RPBE//rev-vdW-DF2 gives the elementary step CH<sub>3</sub>CH(CH<sub>3</sub>)OH* → CH<sub>3</sub>C(CH<sub>3</sub>)OH* + H* over Mo(110) in the presence of 1.7 adsorbed PhEt molecules per nm² (1.75 nm² cell, PhEt: ethylbenzene) (remark: the search may have missed a lower arrangement of the layer; the reactant is unbound in this method, so this means little) an E<sub>TS</sub> − E<sub>IS</sub>, with the adsorbed reactant as initial state of 1.30 eV. optB88-vdW//rev-vdW-DF2 gives the reaction N2* → 2 N* on Ru(10-15) precovered with 8.9 NH per nm² (1.35 nm² cell) (remark: the same calculation in rev-vdW-DF2 missed its lab check on clean surfaces' barriers; the barrier may be too high, as the path starts above the reactants' lowest state) an E<sub>TS</sub> − E<sub>IS</sub>, with the adsorbed reactant as initial state of 1.11 eV, an E<sub>TS</sub> relative to the gas-phase reactant of 0.95 eV and a ΔΔE_TS (covered − clean, each vs. gas phase) of 1.29 eV. r2SCAN+rVV10//rev-vdW-DF2 predicts that the reaction cyclo[CH(SiI<sub>2</sub>)CHCHCHCH]* → cyclo[CH(SiI)CHCHCHCH]* + I* on Si/Ti-terminated C54-TiSi<sub>2</sub>(131) (axes a < b < c) (remark: the same calculation in rev-vdW-DF2 missed its lab check) has an E<sub>TS</sub> − E<sub>IS</sub>, with the adsorbed reactant as initial state of 0.21 eV. RPBE//rev-vdW-DF2 gives the reaction Rh(cyclo[CH2CH2CHCHCH2CHCHCH])(Cp)* → Rh(Cp)* + cyclo[CH2CH2CHCHCH2CHCHCH]* on Rh(100) (remark: an adsorbate's ring lies on the surface, and has nearly left its metal; close to its periodic image, so may depend on the cell's size; DFT didn't follow the whole path; an earlier saddle may be higher) an E<sub>TS</sub> − E<sub>IS</sub>, with the adsorbed reactant as initial state of 0.79 eV. RPBE//rev-vdW-DF2 gives the reaction CF2CCHCCF* → CCCHCCF2* + F* on Al/Cu-terminated θ-CuAl2(101) (remark: the surface itself rearranges) an E<sub>TS</sub> − E<sub>IS</sub>, with the adsorbed reactant as initial state of 0.76 eV and an E<sub>TS</sub> relative to the gas-phase reactant of -1.75 eV. r2SCAN+rVV10//rev-vdW-DF2 gives the reaction AlH2Cl* → AlH2* + Cl* on Al/Ru-terminated RuAl(110) (remark: the same calculation in rev-vdW-DF2 missed its lab check; the slab's lower magnetic state isn't used) an E<sub>TS</sub> − E<sub>IS</sub>, with the adsorbed reactant as initial state of 1.16 eV and an E<sub>TS</sub> relative to the gas-phase reactant of -3.18 eV. RPBE//rev-vdW-DF2 gives the reaction CH<sub>3</sub>NC(CH<sub>2</sub>)N* → CH<sub>2</sub>CN* + CH<sub>3</sub>N* on Al/Cu-terminated η2-CuAl(001) (axes b < c < a) (remark: the barrier may be too low, as DFT didn't follow the whole path) an E<sub>TS</sub> − E<sub>IS</sub>, with the adsorbed reactant as initial state of 1.38 eV. rev-vdW-DF2 predicts that the dissociation step *Ir(CH<sub>2</sub>CHCH<sub>2</sub>)<sub>3</sub> → *Ir(CH<sub>2</sub>CHCH<sub>2</sub>)<sub>2</sub> + *CH<sub>2</sub>CHCH<sub>2</sub> on O/Ir(111) with 5.0 O atoms per nm² already on the surface (lateral cell area: 1.61 nm²) (remark: this method missed its lab check on clean surfaces' barriers; DFT didn't follow the whole path) has an E<sub>TS</sub> − E<sub>IS</sub>, with the adsorbed reactant as initial state of 0.24 eV. optB88-vdW//rev-vdW-DF2 gives the reaction Ni(iPr-dad)2* → Ni(iPr-dad)* + iPr-dad* on Ni/Si-terminated NiSi(111) precovered with 0.6 iPr-dad per nm² (1.54 nm² cell, iPr-dad: 1,4-diisopropyl-1,4-diazabutadiene) (remark: the same calculation in rev-vdW-DF2 missed its lab check on clean surfaces' barriers; the layer rearranges into a higher form than its reference, and a lower one may exist; DFT didn't follow the whole path) an E<sub>TS</sub> − E<sub>IS</sub>, with the adsorbed reactant as initial state of 0.56 eV.